{"compound": "host N atom near the interface of Si3N4 on Si(001)", "system": "2.3 Å into the amorphous Si3N4 from interface 2, total charge +1, reaction: H in a bond of the channel → H on the interface's N", "method": "HSE06", "remark": "one path at one site in one model; not checked against measurements", "ETS − EIS [eV]": 2.22, "back-reaction barrier, Eb,rev [eV]": 2.01, "reaction energy, ΔE [eV]": 0.21}
{"compound": "O vacancy near the interface of SiO2 on the polar faces of 4H-SiC", "system": "5.6 Å into the amorphous SiO2 from interface 2, the C face, (000-1), of 4H-SiC against SiO2, total charge 0, reaction: Si-Si + a free H atom → Si• + H-Si, or a bridge of H", "method": "r2SCAN", "remark": "one path at one site in one model; not checked against measurements", "ETS − EIS [eV]": 0.11, "back-reaction barrier, Eb,rev [eV]": 1.21, "reaction energy, ΔE [eV]": -1.10}
{"compound": "O vacancy close to an interface in the HfO2:La/SiO2/Si(001) stack", "system": "1.0 Å into the amorphous HfO2 from interface 2, the first interface of SiO2 with HfO2, total charge 0, reaction: the O vacancy + H2 → 2 H on its cations", "method": "r2SCAN", "remark": "one path at one site in one model; not checked against measurements", "ETS − EIS [eV]": 0.44, "back-reaction barrier, Eb,rev [eV]": 1.09, "reaction energy, ΔE [eV]": -0.64}
{"compound": "intact O site in the near-interface region of amorphous Al2O3 on SnO(001)", "system": "6.1 Å into the amorphous Al2O3 from interface 2, total charge +1, reaction: O-H → H on another O, sought towards the channel's middle", "method": "r2SCAN+rVV10", "remark": "one path at one site in one model; not checked against measurements", "ETS − EIS [eV]": 0.21, "back-reaction barrier, Eb,rev [eV]": 0.93, "reaction energy, ΔE [eV]": -0.73}